At the ωB97M-V//ωB97X-D3(BJ) level, the gas-phase dissociation YCp2(SH)⁺ → YCp(SH)⁺ + Cp (remark: not checked against measurements) shows a fragmentation energy at 0 K of 2.14 eV. At the ωB97M-V//ωB97X-D3(BJ) level, the dissociation of gaseous WF5(NiPr2)⁺ into WF4(NiPr2) and F⁺ (remark: not checked against measurements; the ion is at best metastable) shows a fragmentation energy at 0 K of 12.88 eV. According to ωB97M-V//ωB97X-D3(BJ), the gas-phase dissociation Zr(tBu)(OMe)3⁻ → Zr(tBu)(OMe)2 + OCH3⁻ (remark: not checked against measurements; the ion is at best metastable) has a fragmentation energy at 0 K of 3.21 eV. At the ωB97M-V//ωB97X-D3(BJ) level, the gas-phase dissociation NiCl2(tmeda)⁺ → NiCl(tmeda)⁺ + Cl (tmeda: tetramethylethylenediamine) (remark: not checked against measurements; a ground state's spin is unsure) shows a fragmentation energy at 0 K of 1.32 eV. According to ωB97M-V//ωB97X-D3(BJ), the gas-phase dissociation Co(vtms)(CO)(NO)⁻ → Co(CO)(NO)⁻ + SiMe3(vinyl) (vtms: vinyltrimethylsilane) (remark: not checked against measurements; the double hybrid and the other functionals disagree; spin-contaminated) has a fragmentation energy at 0 K of 0.95 eV. At the ωB97M-V//ωB97X-D3(BJ) level, the gas-phase dissociation In(NH2)(NHtBu)2⁻ → In(NHtBu)2 + NH2⁻ (remark: not checked against measurements) shows a fragmentation energy at 0 K of 3.03 eV. According to ωB97M-V//ωB97X-D3(BJ), the gas-phase dissociation MoF5(hmds)⁻ → MoF4(hmds)⁻ + F (hmds: bis(trimethylsilyl)amido) (remark: not checked against measurements) has a fragmentation energy at 0 K of 4.10 eV. According to ωB97M-V//ωB97X-D3(BJ), the gas-phase dissociation TeMe(NHtBu)⁺ → TeMe + NHtBu⁺ (rearranged) (remark: not checked against measurements; the ion is at best metastable) has a fragmentation energy at 0 K of -0.26 eV.